Task: estimate the HSE06 (relaxed in HSE06) result for N on O's site in amorphous InGaZnO4 of low density (5.24 g/cm³) (at an O site originally bonded to Ga at 1.81 Å, Ga at 1.86 Å, Zn at 2.00 Å) (remark: a learned potential made the glass; not checked against measurements, and a related check on crystals missed; one site in one model).
Answer: transition level ε(0/-) measured down from the CBM 0.20 eV and transition level ε(0/-) measured from the VBM 2.45 eV

Q: What does PBEsol ΔSCF on r2SCAN+rVV10 geometries give for a Ti atom (in C3H11HfO6Ti; bonded to 4 O) of the adsorbed product of the step Hf-O-H* + Ti(OMe)4 → Hf-O-Ti(OMe)3* + MeOH (earlier: HfCl4 binds at O-H and loses Cl as HCl, then H2O replaces the grafted group's Cl with OH, releasing HCl (three times)) on (101) surface of α-cristobalite SiO2 with a single-silanol density of 4.9 nm⁻² (areal coverage of 0.61 per square nanometer) (remark: its lab check passed, but had no case like this; its calibration, in a metal, may not carry over; the product may have lower forms; less sure for a transition metal in a compound)?
A: The Ti 2p3/2 BE (vs. E_vac of the adsorbate-free surface, one-point calibration to experiment) is 462.99 eV.